First-principles data

* Nb2Al3 [C2/m], (100) surface, 6.9 Å film: r2SCAN (remark: doubtful) workfunction 4.09 eV
* LaV6Sn6 [P6/mmm], (10-11) surface, 12.7 Å film: r2SCAN workfunction 4.43 eV
* MnFeB2 [Amm2], (010) surface, 4.3 Å film: r2SCAN workfunction 4.41 eV
* Zn₃Cu₂Ni [P3̄m1, #164], (101̄0) facet, 7.1 Å film: HSE06 workfunction 4.51 eV
* AuRh₂Hf₂ [P4/mbm, #127], (101) facet, 10.3 Å film: BEEF-vdW workfunction 3.97 eV
* MoW₃C₄ [Imm2, #44], (100) facet, 7.2 Å film: WC workfunction 4.29 eV
* Ni₃Mn [I4/mmm, #139], (100) facet, 8.8 Å film: HSE06 (remark: doubtful) workfunction 4.31 eV
* Ta2W3Si10 [C2/m], (100) surface, 12.5 Å film: PBEsol workfunction 4.65 eV
* HfGe₂ (hafnium digermanide) [P6₂22, #180], (0001) facet, 16.3 Å film: LDA workfunction 4.07 eV
* SnAg₃, slab cut parallel to the (0001) plane, about 7 Å thick, with Bi for the outermost Sn: LDA (remark: doubtful) workfunction 4.61 eV
* PtV₈, slab cut parallel to the (101) plane, about 11 Å thick ({310} on the underlying cubic axes), with Ta for the outermost V: PBEsol workfunction 3.88 eV
* InCuAg₄ [Amm2, #38], (010) facet, 8.8 Å film: r2SCAN workfunction 4.04 eV
* Bi₂SnGa₂ [I4/mmm, #139], (101) facet, 11.2 Å film: PBEsol workfunction 4.16 eV
* Ga₅Ru₆Ta [Cmmm, #65], (010) facet, 12.8 Å film: PBEsol workfunction 4.77 eV
* Al₄RhY₂Ge₂ [I4/mmm, #139], (100) facet, 8.3 Å film: HISS workfunction 4.05 eV
* In₈Zn [I4/mmm, #139], (101) facet, 8.2 Å film: mBEEF workfunction 4.08 eV
* Rh₂YB₂C [I4/mmm, #139], (100) facet, 9.4 Å film: HSE06 workfunction 4.21 eV
* RhMnAs [P6₃mc, #186], (112̄0) facet, 8.1 Å film: r2SCAN workfunction 4.67 eV
* AlGa₂Ca [Pnma, #62], (001) facet, 11.2 Å film: PBEsol workfunction 3.81 eV
* SnNbTi₂ [Cmcm, #63], (010) facet, 9.6 Å film: vdW-DF3-opt2 workfunction 4.65 eV
* Mg2RhSi [P63/mmc], (10-10) surface, 7.2 Å film: r²SCAN+SOC workfunction 3.73 eV
* SnAuLa [F4̄3m, #216], (110) facet, 12.2 Å film: r²SCAN+D3(BJ) workfunction 3.44 eV
* TeAsCl [P3m1, #156], free-standing 2D crystal, 3 layers: MS0 (remark: doubtful) workfunction 3.30 eV
* TiTaSn, (001) film, about 7 Å thick, with Al for the outermost Sn: r2SCAN workfunction 4.53 eV
* AlCuNi [Cmcm, #63], (010) facet, 11.7 Å film: N12 workfunction 4.43 eV
* Al₃Zn₄ [P6₃/m, #176], (0001) facet, 6.9 Å film: PBEsol workfunction 4.22 eV
* Ag₃Au₄La₂ [Fmmm, #69], (001) facet, 14.5 Å film: HSE12 workfunction 3.71 eV
* Al₂Ru [I4/mmm, #139], (001) facet, 16.8 Å film: PBEsol workfunction 3.07 eV
* Ni₅Pd₂Co₂, slab cut parallel to the (100) plane, about 10 Å thick (on the ordered crystal's own axes): r2SCAN workfunction 4.49 eV
* Mg6Pd2Zn [P-3m1], (11-20) surface, 9.2 Å film: PBEsol workfunction 3.86 eV
* LaSrTeSe [R3m, #160], (112̄0) facet, 6.6 Å film: HSE06 workfunction 2.48 eV
* WB₂ (tungsten diboride) [R3̄m, #166], (112̄0) facet, 9.0 Å film: HSE06 workfunction 5.02 eV